Calculated properties

Crystal; Space group; Case; experimental value; Theory; Remark; Result
orthorhombic BaAuSn; Imm2, #44; -; -; HSE; doubtful: it includes the strain energy of another functional's geometry; formation enthalpy -0.76 eV/atom
monoclinic B4N3P; Cm, #8; under biaxial strain of -0.5% in the (001) plane; -; r²SCAN; -; "energy difference ΔE with respect to the unstrained lattice 0.939 meV/atom; average in-plane normal stress (+ tensile, − compressive) -3.655 GPa"
monoclinic BaSn2O3; C2/c, #15; -; -; GGA-PBEsol; -; formation enthalpy -1.87 eV/atom
RbCrS2; R3m; +2% biaxial strain in the (10-10) plane; -; r²SCAN; -; "maximum atom-resolved spin moment 2.993 μB; energy difference ΔE with respect to the unstrained lattice 6.524 meV/atom; average in-plane normal stress (+ tensile, − compressive) 2.347 GPa"
rhombohedral Pd2AgB; R3m, #160; -; -; GGA-PBEsol; -; "bulk resistivity × MFP, directional mean 12.69 10⁻¹⁶ Ω m²; basal-plane ρλ 13.61 10⁻¹⁶ Ω m²; ρλ along the c-axis 11.19 10⁻¹⁶ Ω m²; ν_VRH 0.394; longitudinal sound speed in the polycrystalline material 4.330 km s⁻¹; transverse elastic wave velocity in the polycrystal 1.815 km s⁻¹"
trigonal WNb3Se4Te4; P3m1, #156; -; -; r2SCAN+rVV10; -; "ρ 7.359 g/cm3; mean distance to the closest neighbouring atom 2.685 Å; unit-cell parameter a 3.510 Å; cell length c 27.25 Å; Nb-site bond length averaged over the 6 nearest neighbours 2.721 Å"
rhombohedral NbPdS2; R-3m, #166; -; -; GGA-PBEsol; -; "basal-plane ρλ 17.72 10⁻¹⁶ Ω m²; ν_VRH 0.318; longitudinal sound speed in the polycrystalline material 5.490 km s⁻¹; transverse elastic wave velocity in the polycrystal 2.836 km s⁻¹; θ_D from the mean sound velocity 366.7 K"
tetragonal GeO2; -; (110) biaxial strain, ε_∥ = -2.25%, ε_⊥ = 0; unstrained GeO2 (rutile, P42/mnm): band gap 4.68 eV; TPSSh; -; theoretical energy gap 3.73 eV